DFT results

Q: What does PBEsol ΔSCF on r2SCAN+rVV10 geometries give for a surface Al atom (bonded to 3 O, and to Cl of the adsorbate; 0.2 Å below the adsorbate-free surface's top heavy atom) beside intact adsorbed BCl3 on bare, unpassivated amorphous Al2O3 (at a coverage of 0.90/nm²) (remark: its lab check passed, but had no case like this; one small patch, and a learned potential made the glass; at best metastable, as a reacted form is lower; a bond of the surface opens)?
A: The Al 2p3/2 binding energy shift relative to the substrate peak is -0.47 eV.